gamma-Ge3N4 (Fd-3m) by PBE+D3(BJ) => total-energy difference E − E_I-43d -1.33 meV per atom